Sc5Ag4Sn [P4/mmm] by r2SCAN meta-GGA -> V/N 20.5 A^3/atom
rock-salt tin monophosphide [Fm-3m] by HSE06 hybrid DFT -> computed E_gap 0.00 eV
CsBe4Sb3 [P4/mmm] by SevenNet-0 (machine-learned potential) -> V/N 23.5 A^3/atom
InGa7Te3Se5 [P3m1] by r2SCAN50 -> computed E_gap 3.30 eV
LaCeCu2Ge2 [P-6m2] by HSE12s -> mean density of states in a window of roughly ±0.4 eV centred on EF 0.251 states/eV per atom, spin polarisation of the electronic states near the Fermi level 11.54 %, maximum spin magnetic moment on a single atom 0.997 μB
C8H18N2O4 [C2/m] by HISS (remark: doubtful) -> harmonic average of the effective mass of holes over crystal directions 3.441 m_e
Fe6BN2 [P-31m], at 15 GPa by optB86b-vdW -> mean density of states in a window of roughly ±0.2 eV centred on EF 1.143 states/eV per atom, spin polarisation of the electronic states near the Fermi level -46.75 %, maximum spin magnetic moment on a single atom 1.375 μB
ZrTiCo2 [Fm-3m], -2.4% biaxial strain in the (111) plane, other dimensions held by PET-OMat-S (machine-learned potential) -> total energy per atom referenced to zero strain 16.90 meV atom⁻¹, average in-plane stress (tensile positive) -7.923 GPa